| crystal | system | method | remark | result |
|---|---|---|---|---|
| amorphous In-Ga-Zn oxide (In:Ga:Zn = 2:3:1) | O atom (bonded to 1 In and 2 Ga; to 2 In and 2 Ga without the defect; 3.28 Å from the defect) at an O vacancy holding one H (charge +1; as H on metal; the missing O was bonded to 1 In, 1 Ga and 2 Zn; nearest metals Zn at 1.9 Å, Zn at 2.0 Å, Ga at 2.1 Å, In at 2.4 Å and In at 3.3 Å) | r²SCAN | such values missed their lab check; a learned potential made the glass | ¹⁷O quadrupolar coupling constant C_Q -2.92 MHz; asymmetry ηQ of the quadrupole coupling tensor 0.59 |
| amorphous oxide of In and Ga in the atomic ratio 1:2 | O atom (bonded to 1 In and 2 Ga at 1.83 to 2.11 Å), melt-quench model no. 8, without defects | LAK on r2SCAN geometries | such values missed their lab check; a learned potential made the glass | ¹⁷O quadrupolar coupling constant C_Q 4.75 MHz |
| amorphous oxide of Ga and Zn in the atomic ratio 1:1 | O atom (bonded to 2 Ga and 1 Zn; 3.42 Å from the defect) at an O vacancy (charge +2; the missing O was bonded to 2 Ga and 1 Zn; nearest metals Ga at 3.0 Å, Zn at 3.0 Å, Ga at 3.0 Å, Ga at 3.0 Å and Ga at 3.7 Å) | HSE06 on r2SCAN geometries | such values missed their lab check; a learned potential made the glass; includes a lasting rearrangement of the glass | ¹⁷O quadrupolar coupling constant C_Q 6.75 MHz |